Calculated properties

An O atom (of a hydroxyl; neighbours Zn at 1.96 Å (which has 5 O), Ga at 2.10 Å (5 O), Zn at 2.40 Å (5 O); H at 0.973 Å; 0.97 Å from the defect) at interstitial H (charge +1; as a hydroxyl; nearest metals Zn at 2.4 Å, Ga at 2.7 Å, Zn at 2.8 Å, Ga at 2.8 Å and Zn at 2.9 Å) in amorphous InGaZnO4 of low density (5.53 g/cm³) (1 eV broadening, energy scale calibrated to ZnO's measured peak) was studied in r²SCAN with half a core hole (remark: not checked against measurements; a learned potential made the glass), where its cross section at the 1st of 2 maxima in the O K-edge NEXAFS spectrum equals 0.95 Mb and its absolute height of the 2nd of 2 peaks in the oxygen K-edge absorption spectrum equals 1.27 Mb.
Within ωB97M-V/C-PCM//B3LYP-D4, aqueous-phase scission of the silicon–germanium bond in SiF₃-Ge(GeH₃)₃ (a molecular model for SiGe) by the OH⁻ ion (3 additional explicit water molecules, 1 M etchant, associative mechanism) (remark: this method missed its lab check; the change with temperature is unreliable; rough, as its top isn't a saddle; ωB97M-V's barriers for Ge and SiGe are far above those from measured etch rates) is found to have a log10(k_Eyring/s⁻¹) per bond at 80 °C with 1 mol/L etchant of 4.5.
An O atom (bonded to 2 Si at 1.60 to 1.70 Å with an angle of 155°; 3.1 Å from the defect's centre; 1.0 Å into the amorphous SiO2 from the interface at the Si face (0001) of 4H-SiC) at an O vacancy with added F (charge -1; 0.8 Å into the amorphous SiO2 from the interface at the Si face (0001) of 4H-SiC) in a stack of SiO2 on the polar faces of 4H-SiC was studied in PBEsol ΔSCF on HSE06 geometries (remark: atoms' shifts narrowly missed their lab check; one small model of the interface; the passivant doesn't stay bonded at the defect), where its O 1s core-level shift (CLS) referenced to the same atom in the defect-free cell equals -1.11 eV, its initial-state part of the defect-induced O 1s BE shift (same atom, with vs. without the defect) equals -1.14 eV and its final-state (screening) contribution to the O 1s binding energy shift relative to the same atom in the defect-free structure equals 0.03 eV.
sulfur segregated at the Ru(0001)∥Si-terminated 3C-SiC(111) coincidence interface (Ru replaced by a solute atom 1.2 Å from the interface, coverage one solute per 0.76 nm², 4 and 3 surface cells matched, relative rotation 30°, SiC strained 1.4% and 1.4%) was studied in r2SCAN (remark: not checked against measurements; an idealized interface, with no sites tried inside the SiC), where its segregation energy relative to a substitutional site in bulk Ru (negative = favorable segregation) equals -1.25 eV.
Within LDA on r²SCAN+rVV10 geometries, a free-standing (101) film of 6 cation layers cut from tetragonal (P42/nmc) ZrO2 (indexed on a 3.6 × 3.6 × 5.2 Å cell, bare, doped with 1 Y for Zr and 1 interstitial H per 45 Å² cell, dopants in the second cation layer) (remark: the same calculation in r2SCAN+rVV10 missed its lab check; the doped film is only metastable with the dopants in the middle) is found to have a segregation energy of Y dopants from mid-film sites (negative if energetically favourable) of -0.468 eV per Y.
Within r²SCAN+rVV10 on rev-vdW-DF2 geometries, an ordered monolayer of the alkyne C12H5F17 (R-C≡CH → RCC* + ½ H2, R = 1H,1H,2H,2H-perfluorodecyl) on bare RuAl(110) (2.66 molecules per nm², 1 per cell) (remark: not checked against measurements; r2SCAN+rVV10's magnetism here may be an artefact) is found to have a reaction energy per molecule relative to the uncoated surface and gas-phase molecules (negative = favorable) of -3.36 eV and a work function of the unfunctionalized surface of 4.81 eV.
O impurity at the fcc Rh Σ9 (114)[1-10] symmetric tilt GB (interstitial solute, areal density 3.26 nm⁻²) was studied in LAK + Landauer transport (remark: the same calculation in r2SCAN missed its lab check on pure metals' clean boundaries; may not be converged), where its ΔγGB (specific resistance change from the clean GB) equals 0.156 fΩ m², its RA product equals 0.555 fΩ m², its electron reflection coefficient R (mean) equals 57.0 % and its Landauer conductance per unit area equals 1.028 ×10¹⁵ S/m².
Within r2SCAN, an O atom (bonded to 3 Ga; 2.49 Å from the defect) at an O vacancy with one H 2.4 Å away (charge -1; as H on metal; the missing O was bonded to 1 Ga and 2 Zn; the metals nearest to the vacant site are Ga at 1.4 Å, Zn at 1.6 Å, Zn at 1.7 Å, Ga at 3.3 Å and Ga at 3.4 Å) in amorphous ternary oxide containing gallium and zinc in a mole ratio of 1 to 1 (remark: such values missed their lab check; a learned potential made the glass; metals trap two of the electrons) is found to have a ¹⁷O quadrupolar coupling constant C_Q of 5.50 MHz and an electric field gradient asymmetry parameter of 0.16.
Within ωB97X-D3(BJ), gaseous Co(Me-amd)(NH2NH) (Me-amd: N,N'-dimethylacetamidinate) (remark: a ground state's spin is unsure) is found to have a net dipole moment of 1.72 D.
Within DD-PBE0 on HSE06 geometries, the point defect Rh_Si in 4H-SiC (4H polytype, charge -1, spin 1, on the hexagonal site of Si, about Cs symmetry, nucleus: C with 4 Si at 1.88 to 1.90 Å, 4.76 Å from the atom with the most spin) (remark: the ground state is unsure) is found to have an isotropic ¹³C hyperfine coupling constant of 9.16 MHz, a dipolar ¹³C hyperfine coupling constant T (A∥ = a_iso + 2T) of 1.03 MHz and a ∫(ρ↑ − ρ↓) dV over the atom's Voronoi cell of 0.021 electrons.
gaseous SnCl3(hfac)⁺ (doublet, cation of: trichloro(hexafluoroacetylacetonato)tin) was studied in ωB97X-D3(BJ), where its zero-point vibrational energy equals 1.905 eV.
The Zr_Si-S_O associate in alpha-quartz SiO₂ (defect charge -1, electron spin 1/2, point symmetry ~C1) was studied in HSE06, where its N↑ − N↓ summed over all O atoms equals 0.23 electrons, its N↑ − N↓ summed over all S atoms equals 0.06 electrons, its N↑ − N↓ summed over all Si atoms equals 0.07 electrons and its N↑ − N↓ summed over all Zr atoms equals 0.65 electrons.
Within ωB97X-D3(BJ), the gas-phase adduct of Ta(CH₃)₃Cl₂ with SiH₃N(CH₃)₂ preceding ligand exchange to Ta(N(CH₃)₂)(CH₃)₃Cl and SiH₃Cl (singlet state) is found to have a ΔS(298 K, 1 bar) relative to separated reactants of -210.4 J/(mol K) and a net charge of the first reactant fragment from Hirshfeld population analysis of -0.13 e.
Within PBEsol on r²SCAN geometries, Fe interstitial in a-Si₃N₄ (charge q = +2, EF − E_VBM = Eg/2, mean of the per-cell minimum-energy sites) (remark: not checked against measurements; a learned potential made the glass; the guest binds to a flaw of the glass in some cells) is found to have a solution energy relative to bulk Fe of 2.43 eV and a solution energy relative to a free Fe atom of -3.23 eV.
The point defect Pd_Al in ordered Ga₀.₇₅Al₀.₂₅P (P-43m) (chemically ordered alloy, elemental reservoirs (Δμi = 0 for all species)) was studied in rev-vdW-DF2 with HSE06 band edges (remark: not checked against measurements), where its energy of defect formation with the Fermi level at the gap centre equals 2.36 eV and its most stable charge state with the Fermi level at midgap equals -1 e.
An O atom (bonded to 3 In; 3.19 Å from the defect) at an O vacancy holding one H (charge +1; as H on metal; the missing O was bonded to 3 In and 1 Ga; nearest metals In at 2.0 Å, In at 2.1 Å, Ga at 2.4 Å, In at 2.6 Å and In at 3.8 Å) in amorphous ternary oxide containing indium and gallium in a mole ratio of 1 to 1 was studied in HSE06 on r²SCAN geometries (remark: such values missed their lab check; a learned potential made the glass), where its ¹⁷O quadrupolar coupling constant C_Q equals 5.05 MHz.
the aqueous cleavage of the Si-C bond of Si(OH)2-CH2 in the ring Si(OH)2CH2(SiH2CH2) (a cluster model of SiC or SiCO) by acid hydrolysis with H3O⁺ (explicit solvation +3 H2O, 1 M etchant, an alternative to the best path found, dissociative) was studied in ωB97M-V/SMD//B3LYP-D4 (remark: this method missed its lab check; rough, as a constrained structure stands in for a saddle; probably too high, as the hydronium must stay beside the bond), where its effective activation Gibbs energy at 25 °C (maximum rise above the lowest preceding minimum, reactants included) equals 115.7 kJ/mol.
The reaction O-H* + WCl5 → O-WCl4* + HCl (first ligand exchange) on hydroxylated monoclinic HfO₂(-111) surface with terminal and bridging OH densities of 2.3 and 2.3 nm⁻², respectively (1.31 nm² surface cell) was studied in HSE06-D3(BJ)//r²SCAN+rVV10 (remark: not checked against measurements), where its ΔE_rxn from the separated reactants to the separated products equals -2.62 eV, its energy change from separated reactants to products still adsorbed on the surface equals -3.31 eV and its desorption energy of the gaseous product equals 0.69 eV.
Within RPBE + transition-state theory with a kT/h prefactor, an unsaturated bond on a Ga atom bonded to three N atoms, close to the interface of SiO₂ on the polar faces of Al₀.₂₅Ga₀.₇₅N (0.6 Å into the Al0.25Ga0.75N from interface 1, the metal face, (0001), of Al0.25Ga0.75N against SiO2, total charge 0, reaction: among the atoms of Ga-Cl + H2O, a step that breaks Al-Cl and forms Al-O) (remark: one path at one site in one model; a more direct path may be much lower; may include a change elsewhere in the stack; not checked against measurements) is found to have a log10(reverse rate / 1 s⁻¹) at 125 °C of -8.6 and a log10(reverse rate / 1 s⁻¹) at 400 °C of 0.4.
Al-site Sn at an a-type TED in AlN (P6₃mc) (Burgers vector 1/3⟨11-20⟩, line along [0001], glide plane (1-100), core structure: 4 ring, one defect per 10.0 Å of line) was studied in dielectric-dependent r²SCAN hybrid on r²SCAN geometries (remark: the same calculation in r2SCAN missed its lab check in Si; the clean core has a lower form, which was corrected for; the core shifts or is rebuilt, so it depends on the defects' spacing), where its binding energy to the dislocation (positive = attractive) for a mid-gap Fermi level, charge state -1 at the core and +1 in the bulk equals 1.72 eV.
Ir on Zr's site in monoclinic ZrO2 (P21/c) (charge +3, spin 2, about C1 symmetry, nucleus: Zr with 7 O at 2.04 to 2.26 Å, 3.23 Å from the atom with the most spin) was studied in HSE06, where its ∫(ρ↑ − ρ↓) dV over the atom's Voronoi cell equals 0.000 electrons, its PAW-sphere s spin population of the atom equals 0.002 electrons, its PAW-sphere p spin population of the atom equals 0.001 electrons and its d-orbital spin population in the atom's PAW sphere equals -0.003 electrons.
V_W near the a-HfO₂/1L-WSe₂ interface (3.2 Å deep in single-layer WSe₂ (interface 1), Se-coordinated site, CN = 6) was studied in HSE06+D3(BJ) (remark: one site in one model; the carrier is trapped on other atoms nearby; the defect moves or rebonds away from this site; this method missed its lab check; includes rebonding), where its configuration-coordinate difference ΔQ between the +1 and -1 charge states equals 18.5 amu^½ Å.
Within PBEsol, zinc blende ZnO with Na on 16.7% of the cation sites and Y on 16.7% of the cation sites (stress-free, one quasi-random Zn32Na8Y8O48 cell) (remark: not checked against measurements) is found to have an energy relative to the wurtzite phase of 24.6 meV per formula unit.
Interstitial N in HfZrO4 (Pc) (net spin 0 μB at charge +1 and 1 μB at charge 0) was studied in HISS (remark: a lower electronic state was found; one vibration describes it poorly; the carrier changes its orbital on the way; from an extrapolated curve; such barriers missed their lab check, and real ones can be far lower), where its classical thermal barrier for electron capture from the 1D configuration-coordinate model, starting charge state +1 equals 0.08 eV.